CHGNet 0.3.0 (machine-learned potential) run on CsCl-type AuY finished: K0 = 77 GPa
MACE-MPA-0 (machine-learned potential) run on YLaTe3 in P3m1 finished: K0 = 40 GPa
PET-MAD-S 1.6 (machine-learned potential) run on PtKCsCl3Br3 in R3m finished: K0 = 12 GPa
PBEsol run on B1 GaAs finished: K0 = 86 GPa; vs experimental value: GaAs (F-43m): bulk modulus 76 GPa (polycrystal, 298 K)